## amorphous HfO2 with a surface fluorine density of 6.7 nm⁻², surface F atom (bonded to Hf; accepting an H bond from N; 1.6 Å below the adsorbate-free surface's top heavy atom) beside intact adsorbed NH3, at a coverage of 0.84/nm²
r2SCAN on r2SCAN+rVV10 geometries results
remark: one small patch, and a learned potential made the glass; the surface is metastable, as it has a lower form; a bond of the surface opens
net Bader charge of the fluorine atom in the ground state: -0.75 e
Bader charge on core-ionised F, counting the hole's positive charge: 0.02 e